Calculated properties

With LAK on r2SCAN geometries, we obtain for an O atom (bonded to 2 In and 2 Ga; to 1 In and 2 Ga without the defect; 3.45 Å from the defect) at interstitial H (charge +1; as a hydroxyl; nearest metals In at 2.6 Å, In at 2.8 Å, In at 2.8 Å, Ga at 3.3 Å and In at 3.6 Å) in amorphous ternary oxide containing indium and gallium in a mole ratio of 2 to 1 (remark: such values missed their lab check; a learned potential made the glass) a ¹⁷O NMR quadrupolar coupling parameter C_Q of 3.03 MHz.